Calculated properties

We ran r2SCAN+rVV10 on a (130)-oriented Ba5Bi2S2 surface in Cmc21, no. 36 and found that its ionization potential (IP) is 3.24 eV. When a (2-1-12)-oriented TiSnB2O3N2 surface in P312, no. 149 is calculated with r²SCAN, the surface energy per unit area is 1.31 J m-2. When HgZnO2 in R-3m is calculated with r²SCAN, the calculated density is 9.20 g/cm^3, the signed distance to the hull of all other phases (positive above) is 58 meV atom⁻¹ and the E_coh per atom is 2.87 eV atom⁻¹. When a (10-10)-oriented LaAl3C3 surface in P63/mmc, no. 194 is calculated with r2SCAN+rVV10, the surface energy per unit area is 1.57 J m-2. When Ra3Pb2O3 in P4/nmm, no. 129 is calculated with r2SCAN+rVV10, the calculated density is 9.48 g/cm^3, the signed distance to the hull of all other phases (positive above) is 22 meV atom⁻¹, the E_coh per atom is 4.40 eV atom⁻¹ and the Fermi-level density of states is 0.16 per eV per atom. When Y3PuGe3 in R3c is calculated with r²SCAN, the average energy of a set of vacancies is 2.39 eV. We ran PBEsol on Li2CuAl in Pmmm, no. 47 and found that its modulus of elasticity in shear is 32 GPa and its Young's modulus is 81 GPa. When a (11-20)-oriented ThMo6Se8 surface in R-3, no. 148 is calculated with r²SCAN, the surface energy per unit area is 0.55 J m-2. When the (10-13) surface of TiWC2 in P63/mmc is calculated with r²SCAN, the surface energy per unit area is 3.15 J m-2. When Tl4Nb2S11 in C2, no. 5 is calculated with r²SCAN, the B_0 is 13 GPa. When CsRb2As2Cl9 in P-3m1, no. 164 is calculated with HSE06, the computed min. direct gap is 3.10 eV. We ran r²SCAN on Sc4Zr3Pt8 in Pm-3m, no. 221 and found that its calculated density is 11.95 g/cm^3, its E_coh per atom is 6.31 eV atom⁻¹ and its Fermi-level density of states is 0.617 per eV per atom. When the (331) surface of Ag7CrO12 in F-43m (no spin) is calculated with r²SCAN, the surface energy per unit area is 0.66 J m-2. We ran r2SCAN+rVV10 on a (001)-oriented GeSiS3 surface in P-1, no. 2 and found that its ionization potential (semilocal DFT) is 5.13 eV and its electron affinity E_ea calculated with a semilocal XC functional is 3.55 eV. When MgPtO2(OH)2 in P63/m, no. 176 is calculated with r²SCAN, the volume is 11.9 Å^3/atom. When arsenic pentasulfide in Fdd2, no. 43 is calculated with r2SCAN+rVV10, the magnetic moment per atom is 0.00 μB/atom.